Mn2TiWO6 in P1 / hybrid DFT (HSE06) / calculated energy gap 1.66 eV
Cs$_3$SI in No. 129 / DFT (r2SCAN) / E$_f$ -1.39 eV/atom
YMnO$_2$(BO$_3$) in No. 52 / r²SCAN+U / magnetization M 0.00 Bohr magnetons per atom
BaBiSnF$_7$ in No. 148 / DFT (r2SCAN) / magnetization M 0.00 Bohr magnetons per atom
BaZr(BO$_3$)$_2$ (barium zirconium borate) in No. 167 / DFT (r2SCAN) / ρ$_{calc}$ 4.37 g/cm^3 / formation energy with respect to competing phases -24 meV atom⁻¹ / E$_{coh}$ per atom 6.89 eV/atom
K2NaLiNb4O8 in P-3m1 / r²SCAN+rVV10 / E$_f$ -2.50 eV/atom
Ba2SbI in R-3m / DFT (r2SCAN) / average volume per atom 46.5 Å³/atom
BiSnCl$_5$ in No. 14 / r²SCAN+rVV10 / ρ$_{calc}$ 4.56 g/cm^3 / formation energy with respect to competing phases -1 meV atom⁻¹ / E$_{coh}$ per atom 3.02 eV/atom
NiPd11Tl4H3 in P4/mmm, double counting: fixed, bands: r2scan, kelvin: 600 / r²SCAN+DMFT at 600 K with a fixed double counting, paramagnetic / PM-state E$_{gap}$ (DMFT) 0.0 eV / largest long-time local moment (z component, paramagnetic DMFT) 0.60 μB / largest equal-time local moment along one axis in DMFT 1.01 μB
Mg$_3$WP$_4$ in No. 2 / r²SCAN+rVV10 / ρ$_{calc}$ 4.29 g/cm^3 / formation energy with respect to competing phases 126 meV atom⁻¹ / E$_{coh}$ per atom 4.04 eV/atom
C15 PrPt$_2$ / DFT (r2SCAN) / E$_f$ -1.12 eV/atom
Sr2LaGaS5 in I4/mcm / DFT (r2SCAN) / magnetization M 0.00 Bohr magnetons per atom